Compound, Case, Functional, Remark, Energy of the crystal that it was cut from relative to the bulk monoclinic (P21/c) phase [meV per cation]
"c-ZrO₂ (100) slab in vacuum (Fm-3m, 5 cation layers)", "symmetry-restricted, without adsorbates", HSE06 on r2SCAN+rVV10 geometries, not checked against measurements, 169.9
vacuum-separated HfO₂ (011) slab containing 8 cation planes and constructed from the non-centrosymmetric orthorhombic structure (space group Pca2_1), "polar axis c, with 1 × (O²⁻ added on the positive face and O²⁻ taken off on the negative face) per 37 Å² cell", PBEsol on r2SCAN+rVV10 geometries, not checked against measurements, 60.0
a free-standing (111) film of 3 cation layers cut from non-polar orthorhombic (Pbcn) Hf0.5Zr0.5O2, "indexed on a 4.9 × 5.7 × 5.2 Å cell, Hf and Zr in alternate planes, bare", r2SCAN+rVV10, not checked against measurements, 131.9